DFT results

Q: What does r2SCAN give for tetragonal Sr2Mg4Ge3Si (P-4m2, No. 115)?
A: The strontium electric field gradient (V_zz) is 1.76 ×10²¹ V/m², the η of the EFG at Sr is 0.11, the magnitude of C_Q(Sr) is 13.0 MHz, the highest-frequency Sr NQR line is 2.16 MHz, the silicon electric field gradient (V_zz) is -6.40 ×10²¹ V/m² and the η of the EFG at Si is 0.00.

Task: estimate the r2SCAN result for monoclinic Sr2AgZn3 (Cm, No. 8) (remark: metallic, and in good metals electrons carry most of the heat).
Answer: bulk-to-shear modulus ratio 2.57, longitudinal speed of sound 3.35 km s⁻¹, S-wave velocity V_S 1.70 km s⁻¹, average sound velocity 1.90 km s⁻¹, Debye temp. 197 K and amorphous limit of the lattice thermal conductivity 0.45 W m-1 K-1

Q: What does r2SCAN give for rhombohedral GeTa(PO4)3 (R3c, No. 161)?
A: The P 3p orbital occupancy per atom is 1.0, the centroid of the occupied P 3p PDOS (E_VBM = 0) is -5.42 eV, the O 2p orbital occupancy per atom is 5.0 and the centroid of the occupied O 2p PDOS (E_VBM = 0) is -3.04 eV.

Task: estimate the r2SCAN result for monoclinic Ti4Mo2Al3 (C2/m, No. 12).
Answer: atomic volume 16.0 Å³/atom

Task: estimate the r2SCAN result for tetragonal Na5Tm4Si4O16F (I-4, No. 82).
Answer: F 2p orbital occupancy per atom 5.6 and centroid of the occupied F 2p PDOS (E_VBM = 0) -3.31 eV

Q: What does r2SCAN give for tetragonal Ta2Ni9Al (P4/mmm, No. 123)?
A: The DOS at the Fermi level (SOC included) is 0.54 per eV per atom and the spin-orbit-corrected cohesive energy E_coh is 5.33 eV per atom.

Task: estimate the r2SCAN result for orthorhombic BaCaAl2 (Cmcm, No. 63).
Answer: average Bader charge of Ba 1.06 e, average Bader charge of Ca 0.74 e and average Bader charge of Al -0.90 e

Task: estimate the r2SCAN result for orthorhombic TiW2 (Fmmm, No. 69).
Answer: Ti-site μ_spin magnitude (incl. SOC) 0.24 μ_B